First-principles data

formula & space group & case & functional & remark & result \\
\hline
monoclinic ordered Hf$_{0.5}$Ti$_{0.5}$SeTe & P2/m & under uniaxial strain of +2% in the [010] direction & r2SCAN+D3(BJ) & - & near-Fermi-level density of states (DOS, window half-width ≈ 0.2 eV) 0.208 states/eV per atom; strain energy 1.881 meV atom⁻¹; σ (uniaxial, tension positive) 1.408 GPa \\
Hf4AlC2Se & P-6m2 & - & HSE06 hybrid DFT & - & near-Fermi-level density of states (DOS, window half-width ≈ 0.2 eV) 0.144 states/eV per atom \\
orthorhombic intermetallic Zr$_4$RuCu & Cmmm & (100)-plane biaxial strain: -1% & DFT (PBEsol) & - & near-Fermi-level density of states (DOS, window half-width ≈ 0.2 eV) 0.625 states/eV per atom; strain energy 2.311 meV atom⁻¹; ⟨σ$_∥$⟩ (tension positive) -2.017 GPa \\
Tl2VF6 & Fm-3m & +1.6% uniaxial strain along [111] & DFT (PBEsol) & doubtful: the average over energy may be far from the value at the Fermi level itself, and can even change the other way & near-Fermi-level density of states (DOS, window half-width ≈ 0.2 eV) 0.871 states/eV per atom \\
Sb4AlNAs4 & I-4 & - & r2SCAN+rVV10 & - & near-Fermi-level density of states (DOS, window half-width ≈ 0.2 eV) 0.074 states/eV per atom \\
rhombohedral intermetallic BaIrNiCu & R3m & - & DFT-LDA & - & near-Fermi-level density of states (DOS, window half-width ≈ 0.2 eV) 0.702 states/eV per atom; average electron speed at the Fermi level 2.346 10⁵ m/s \\
tetragonal intermetallic HfTaCd & P4/nmm & lattice fixed to that of HfTaAg & HSE06 hybrid DFT & - & near-Fermi-level density of states (DOS, window half-width ≈ 0.2 eV) 0.517 states/eV per atom \\
Nb4CN & Cmmm & - & AM05 & - & near-Fermi-level density of states (DOS, window half-width ≈ 0.2 eV) 0.646 states/eV per atom \\
tetragonal intermetallic Ti$_3$MoRu$_2$ & P4/mmm & - & HSE06 hybrid DFT & - & near-Fermi-level density of states (DOS, window half-width ≈ 0.2 eV) 0.541 states/eV per atom \\
Hf3Pt2Au & P4/mmm & - & optB88-vdW & - & near-Fermi-level density of states (DOS, window half-width ≈ 0.2 eV) 0.831 states/eV per atom \\
rhombohedral TaW$_2$B$_6$ (tantalum tungsten boride) & R$\bar{3}$m & under uniaxial strain of -0.5% in the [11$\bar{2}$0] direction & r2SCAN+SOC & - & near-Fermi-level density of states (DOS, window half-width ≈ 0.2 eV) 0.288 states/eV per atom; strain energy 0.341 meV atom⁻¹; σ (uniaxial, tension positive) -2.488 GPa \\
MgAu5As & P4/mmm & on the lattice of MgPt5As & MN15-L & doubtful & near-Fermi-level density of states (DOS, window half-width ≈ 0.2 eV) 0.249 states/eV per atom \\
CoTaO3 & R-3 & on the lattice of CoVO3 & BLYP & - & near-Fermi-level density of states (DOS, window half-width ≈ 0.2 eV) 0.496 states/eV per atom; spin polarisation near the Fermi level -97.58 %; largest atomic spin magnetic moment 1.853 Bohr magnetons \\
Ti3Ir & Fm-3m & - & r2SCAN meta-GGA & doubtful: the cells may be in different spin or electronic states, so their differences needn't come from the stated change & near-Fermi-level density of states (DOS, window half-width ≈ 0.2 eV) 1.478 states/eV per atom; average electron speed at the Fermi level 3.110 10⁵ m/s \\
trigonal ZrAl$_2$Si$_2$ (zirconium aluminum silicide) & P$\bar{3}$m1 & - & r2SCAN meta-GGA & - & near-Fermi-level density of states (DOS, window half-width ≈ 0.2 eV) 0.236 states/eV per atom; free-carrier plasma energy averaged over all directions 3.204 eV; ab-plane unscreened plasma frequency 3.760 eV; unscreened plasma frequency along c 1.588 eV; ⟨ρλ⟩ (orientational average) 32.39 10⁻¹⁶ Ω m²; product of resistivity and electron mean free path in the ab plane 23.76 10⁻¹⁶ Ω m² \\
monoclinic intermetallic Pt$_2$AgAu & P2/m & (001)-plane biaxial strain: +1% & HSE06 hybrid DFT & - & near-Fermi-level density of states (DOS, window half-width ≈ 0.2 eV) 0.348 states/eV per atom; average electron speed at the Fermi level 8.291 10⁵ m/s; strain energy 3.463 meV atom⁻¹; ⟨σ$_∥$⟩ (tension positive) 3.060 GPa \\